Calculated properties

Q: What does harmonic transition-state theory on rev-vdW-DF2 give for the surface reaction H2O(ads) + O(ads) → 2 OH(ads) on Co(0001) (remark: this method missed its lab check on barriers; a lower minimum lies just before the saddle)?
A: The log10 of the forward rate constant in s⁻¹ (200 °C, per site at unit coverages) is 10.0, the log10 of the forward rate constant in s⁻¹ (300 °C, per site at unit coverages) is 10.3 and the log10 of the forward rate constant in s⁻¹ (400 °C, per site at unit coverages) is 10.6.

Q: What does harmonic transition-state theory on optB88-vdW//rev-vdW-DF2 give for the reaction Ti(CH3)2Cl2* → Ti(CH3)Cl2* + CH3* on Al-terminated γ-TiAl(110) (remark: the same calculation in rev-vdW-DF2 missed its lab check on barriers)?
A: The log10 of the forward rate constant in s⁻¹ (200 °C) is 6.2, the log10 of the forward rate constant in s⁻¹ (300 °C) is 7.6, the log10 of the forward rate constant in s⁻¹ (400 °C) is 8.5 and the log10 of the backward rate constant in s⁻¹ (300 °C, per site at unit coverages) is 9.0.

Q: What does harmonic transition-state theory on RPBE//rev-vdW-DF2 give for the surface reaction SiC(a) → C(a) + Si(a) on the Rh(211) facet?
A: The log10 of the forward rate constant in s⁻¹ (200 °C) is 8.2, the log10 of the forward rate constant in s⁻¹ (300 °C) is 9.1, the log10 of the forward rate constant in s⁻¹ (400 °C) is 9.7 and the log10 of the backward rate constant in s⁻¹ (300 °C, per site at unit coverages) is 0.7.

Q: What does harmonic transition-state theory on RPBE//rev-vdW-DF2 give for the reaction Co(tmeda)Cl2* + SiI3* → Co(tmeda)Cl* + SiClI3* on Si-terminated CoSi2(111) (tmeda: tetramethylethylenediamine) (remark: close to its periodic image, so may depend on the cell's size; the path may rise further; the barrier may be far too high, as the path may not begin at the reactant's lowest pose; only an estimate, as no saddle converged)?
A: The log10 of the forward rate constant in s⁻¹ (200 °C, per site at unit coverages) is -12.1, the log10 of the forward rate constant in s⁻¹ (300 °C, per site at unit coverages) is -8.0, the log10 of the forward rate constant in s⁻¹ (400 °C, per site at unit coverages) is -5.2 and the log10 of the backward rate constant in s⁻¹ (300 °C, per site at unit coverages) is -3.4.

Q: What does harmonic transition-state theory on optB88-vdW//rev-vdW-DF2 give for SiI(ads) → I(ads) + Si(ads) on IrSi(011) (Si termination, cell axes b < a < c) (remark: the same calculation in rev-vdW-DF2 missed its lab check on barriers; an adsorbate has partly split)?
A: The log10 of the forward rate constant in s⁻¹ (200 °C) is 11.8, the log10 of the forward rate constant in s⁻¹ (300 °C) is 11.9 and the log10 of the forward rate constant in s⁻¹ (400 °C) is 12.0.

Task: estimate the harmonic transition-state theory on r2SCAN+rVV10//rev-vdW-DF2 result for H loss from cyclo[CH(O)CH2CH2CHCHCH]* to the surface, giving cyclo[CCHCH(O)CH2CH2CH]* + H*, on W(110) (remark: the same calculation in rev-vdW-DF2 missed its lab check on barriers).
Answer: log10 of the forward rate constant in s⁻¹ (200 °C) 9.8, log10 of the forward rate constant in s⁻¹ (300 °C) 10.4, log10 of the forward rate constant in s⁻¹ (400 °C) 10.9 and log10 of the backward rate constant in s⁻¹ (300 °C, per site at unit coverages) 3.3

Q: What does harmonic transition-state theory on r2SCAN+rVV10//rev-vdW-DF2 give for *CH3CC + *O → *CH2CC + *OH on Mo(110) (remark: the same calculation in rev-vdW-DF2 missed its lab check on barriers)?
A: The log10 of the forward rate constant in s⁻¹ (200 °C, per site at unit coverages) is -4.9, the log10 of the forward rate constant in s⁻¹ (300 °C, per site at unit coverages) is -1.8, the log10 of the forward rate constant in s⁻¹ (400 °C, per site at unit coverages) is 0.4 and the log10 of the backward rate constant in s⁻¹ (300 °C, per site at unit coverages) is 9.3.

Task: estimate the harmonic transition-state theory on optB88-vdW//rev-vdW-DF2 result for the reaction SiClF2* → SiF2* + Cl* on Si-terminated NbSi2(10-12) (remark: the same calculation in rev-vdW-DF2 missed its lab check on barriers).
Answer: log10 of the forward rate constant in s⁻¹ (200 °C) 10.5, log10 of the forward rate constant in s⁻¹ (300 °C) 10.9, log10 of the forward rate constant in s⁻¹ (400 °C) 11.1 and log10 of the backward rate constant in s⁻¹ (300 °C, per site at unit coverages) 8.5

Q: What does harmonic transition-state theory on rev-vdW-DF2 give for dissociation of adsorbed CH2N into CH2* and N* on Si-terminated TaSi2(10-12) (remark: this method missed its lab check on barriers; the surface itself rearranges)?
A: The log10 of the forward rate constant in s⁻¹ (200 °C) is 4.1, the log10 of the forward rate constant in s⁻¹ (300 °C) is 5.6, the log10 of the forward rate constant in s⁻¹ (400 °C) is 6.8 and the log10 of the backward rate constant in s⁻¹ (300 °C, per site at unit coverages) is 0.5.

Q: What does harmonic transition-state theory on optB88-vdW//rev-vdW-DF2 give for COH* → OH* + C* on the Si-terminated (011) surface of MnP-type RhSi (b < a < c) (remark: the same calculation in rev-vdW-DF2 missed its lab check on barriers)?
A: The log10 of the forward rate constant in s⁻¹ (200 °C) is 3.1, the log10 of the forward rate constant in s⁻¹ (300 °C) is 4.7, the log10 of the forward rate constant in s⁻¹ (400 °C) is 5.9 and the log10 of the backward rate constant in s⁻¹ (300 °C, per site at unit coverages) is -4.4.

Task: estimate the harmonic transition-state theory on optB88-vdW//rev-vdW-DF2 result for the reaction Ir(CH2CHCH2)(CH2CHCH)* → Ir(CH2CHCH2)* + CH2CHCH* on Ir(111) (remark: the same calculation in rev-vdW-DF2 missed its lab check on barriers).
Answer: log10 of the forward rate constant in s⁻¹ (200 °C) 8.5, log10 of the forward rate constant in s⁻¹ (300 °C) 9.4, log10 of the forward rate constant in s⁻¹ (400 °C) 10.0 and log10 of the backward rate constant in s⁻¹ (300 °C, per site at unit coverages) 9.5

Task: estimate the harmonic transition-state theory on r2SCAN+rVV10//rev-vdW-DF2 result for SiCl2F_ads → SiClF_ads + Cl_ads on silicon-terminated TiSi2(111) with the C54 structure (remark: the same calculation in rev-vdW-DF2 missed its lab check on barriers; the saddle has no imaginary mode on a rigid slab).
Answer: log10 of the forward rate constant in s⁻¹ (200 °C) 10.4, log10 of the forward rate constant in s⁻¹ (300 °C) 10.8, log10 of the forward rate constant in s⁻¹ (400 °C) 11.1 and log10 of the backward rate constant in s⁻¹ (300 °C, per site at unit coverages) 11.7

Task: estimate the harmonic transition-state theory on r2SCAN+rVV10//rev-vdW-DF2 result for RuO3(ads) → RuO2(ads) + O(ads) on Ru(0001) at an O precoverage of 9.8 nm⁻² (lateral cell area: 1.02 nm²) (remark: the same calculation in rev-vdW-DF2 missed its lab check on clean surfaces' barriers).
Answer: log10 of the forward rate constant in s⁻¹ (200 °C) 8.3, log10 of the forward rate constant in s⁻¹ (300 °C) 9.2, log10 of the forward rate constant in s⁻¹ (400 °C) 9.9 and log10 of the backward rate constant in s⁻¹ (300 °C, per site at unit coverages) 7.0

Task: estimate the harmonic transition-state theory on optB88-vdW//rev-vdW-DF2 result for the reaction Cu(acac)2* + O* → Cu(acac)* + CH3C(O)2CHC(CH3)O* on Cu(111) (acac: acetylacetonate) (remark: the same calculation in rev-vdW-DF2 missed its lab check on barriers; the saddle is only one stage's, and another may be higher; DFT didn't follow the whole path).
Answer: log10 of the forward rate constant in s⁻¹ (200 °C, per site at unit coverages) 1.7, log10 of the forward rate constant in s⁻¹ (300 °C, per site at unit coverages) 3.3, log10 of the forward rate constant in s⁻¹ (400 °C, per site at unit coverages) 4.3 and log10 of the backward rate constant in s⁻¹ (300 °C, per site at unit coverages) 8.1

Q: What does harmonic transition-state theory on r2SCAN+rVV10//rev-vdW-DF2 give for the surface dissociation step H2(ad) → 2 H(ad) on platinum(111) (remark: the same calculation in rev-vdW-DF2 missed its lab check on barriers; the path may rise further; probably too high; it probably has a faster way to split; only an estimate, as no saddle converged)?
A: The log10 of the forward rate constant in s⁻¹ (200 °C) is 12.1, the log10 of the forward rate constant in s⁻¹ (300 °C) is 12.1, the log10 of the forward rate constant in s⁻¹ (400 °C) is 12.1, the log10 of the backward rate constant in s⁻¹ (300 °C, per site at unit coverages) is 4.6 and the log10 of the reaction probability per collision from the gas (300 °C) is -0.1.

Task: estimate the harmonic transition-state theory on optB88-vdW//rev-vdW-DF2 result for Mo(NH2)F4* decomposition to Mo(NH)F4* + H* over Mo/N-terminated β-Mo2N(001) (remark: the same calculation in rev-vdW-DF2 missed its lab check on barriers).
Answer: log10 of the forward rate constant in s⁻¹ (200 °C) 1.1, log10 of the forward rate constant in s⁻¹ (300 °C) 3.2, log10 of the forward rate constant in s⁻¹ (400 °C) 4.7 and log10 of the backward rate constant in s⁻¹ (300 °C, per site at unit coverages) 1.7